Calculated properties

| formula | symmetry | system | theory | remark | result |
|---|---|---|---|---|---|
| Al7 Au1 Sr2 | #99 | zinc-on-aluminum substitution (site 1 of 5), 1 in 28 | HISS | - | density of states within about 0.4 eV of the Fermi level 0.245 states/eV per atom |
| Rh2 Sn2 Sr1 | #67 | indium-on-tin substitution (5-fold site), 1 in 12 | r2SCAN+SOC | - | density of states within about 0.4 eV of the Fermi level 0.514 states/eV per atom |
| Pt5 S5 Se4 Te1 | #156 | neutral oxygen interstitial, 45-atom cell | r2SCAN+D3(BJ) | - | density of states within about 0.4 eV of the Fermi level 0.213 states/eV per atom |
| Rh5 V3 | #38 | neutral rhodium vacancy (site 1 of 3), 32-atom cell | PBEsol | - | density of states within about 0.4 eV of the Fermi level 1.082 states/eV per atom; spin polarisation near the Fermi level 0.82 %; net spin moment of the cell 1.45 μB; largest spin moment on one atom 0.347 μB |
| Zr3MoRu2Si3 | Cm | Ta substituting for Zr (site 1 of 2), 1 in 9 | LDA | - | density of states within about 0.4 eV of the Fermi level 0.403 states/eV per atom |
| FeGa4Al | I4/mcm | - | OFR2 | - | density of states within about 0.4 eV of the Fermi level 0.506 states/eV per atom; spin polarisation near the Fermi level -29.27 %; largest spin moment on one atom 1.088 μB |
| La2 P4 Pt1 Rh3 | #21 | neutral carbon interstitial, 30-atom cell | PBEsol | - | density of states within about 0.4 eV of the Fermi level 0.390 states/eV per atom |
| I1 Np1 O1 | #129 | - | r2SCAN+D3(BJ) | doubtful | density of states within about 0.4 eV of the Fermi level 0.807 states/eV per atom; spin polarisation near the Fermi level 100 % |
| B4 Nb3 V1 | #7 | - | PBEsol | - | density of states within about 0.4 eV of the Fermi level 0.303 states/eV per atom; energy of mixing from VB and NbB in the I41/amd structure 44.86 meV/atom |
| Ga1 Ir2 Ti1 | #123 | neutral titanium-on-iridium antisite defect, 32-atom cell | HISS | - | density of states within about 0.4 eV of the Fermi level 0.281 states/eV per atom |
| Si1 Ta2 | #140 | manganese-on-silicon substitution, 1 in 8 | vdW-DF3-opt2 | - | density of states within about 0.4 eV of the Fermi level 0.630 states/eV per atom |
| NiCu3 | I4/mmm | neutral Ni vacancy, 32-atom cell | r2SCAN | - | density of states within about 0.4 eV of the Fermi level 0.516 states/eV per atom |
| Hf2 Mg3 | #166 | tungsten-on-hafnium substitution, 1 in 14 | r2SCAN+SOC | - | density of states within about 0.4 eV of the Fermi level 0.608 states/eV per atom |
| Ir1 Mo1 V2 | #225 | tungsten-on-vanadium substitution, 1 in 16 | PBEsol | - | density of states within about 0.4 eV of the Fermi level 1.137 states/eV per atom |
| Ag3 Pd1 | #59 | - | r2SCAN+rVV10 | - | density of states within about 0.4 eV of the Fermi level 0.256 states/eV per atom |
| Ni2CuAl3 | P21/m | - | LDA | - | density of states within about 0.4 eV of the Fermi level 0.290 states/eV per atom |